Calculated properties

Ga3RhCa2 (space group P6_3/mmc)
functional: r²SCAN
heat of formation: -0.7 eV per atom

Cu2ScTe3 (space group C2/m)
functional: r2SCAN+rVV10
heat of formation: -0.6 eV per atom

Rb4SbBr (space group C2/c)
functional: r2SCAN+rVV10
heat of formation: -0.9 eV per atom

RuFeV2As2 (space group Pm)
functional: r²SCAN
heat of formation: -0.4 eV per atom

C36H26Cl2N2O8 (space group P-1)
functional: r2SCAN+rVV10
heat of formation: -0.2 eV per atom

InSc7 (space group Fm-3m)
functional: r²SCAN
heat of formation: -0.1 eV per atom

U2KRb2O7 (space group Cmcm)
functional: r2SCAN+U
heat of formation: -2.9 eV per atom

Pt2La3 (space group R-3m)
functional: r2SCAN+rVV10
heat of formation: -0.9 eV per atom

Zn6CuIr (space group Pmm2)
functional: r²SCAN
heat of formation: -0.2 eV per atom

Al5Rh2Ba (space group Immm)
functional: r²SCAN
heat of formation: -0.7 eV per atom

C7H3FIN (space group P-1)
functional: r2SCAN+rVV10
heat of formation: 0.0 eV per atom

AlGa6Ca2 (space group P-3m1)
functional: r²SCAN
heat of formation: -0.4 eV per atom

K2UGeS4 (space group P2/m)
functional: r2SCAN+rVV10
heat of formation: -1.3 eV per atom

GaSrGe2 (space group P-3m1)
functional: r²SCAN
heat of formation: -0.5 eV per atom

C4H6F4Li2N2O11S4 (space group P-1)
functional: r2SCAN+rVV10
heat of formation: -1.1 eV per atom

ZnCu4S4 (space group I-42m)
functional: r²SCAN
heat of formation: -0.3 eV per atom